Computed values

| Formula | System | Theory | Mean interatomic distance from Ce to the ligand's sulfuryl O [Å] | Mean Ce–O(H2O) bond length [Å] | Number of H-bonds donated by the solute to the outer waters | Hydrogen-bond number NHB (donor: outer waters, acceptor: solute) |
|---|---|---|---|---|---|---|
| aqueous-phase [Ce(SO4)(H2O)7]2+ | tricapped trigonal prismatic, singlet, ligand bound by 2 sulfuryl O; ligand, in any protonation state: sulfate | B3LYP-D4/C-PCM with 12 explicit outer waters | 2.396 | 2.469 | 12 | 5 |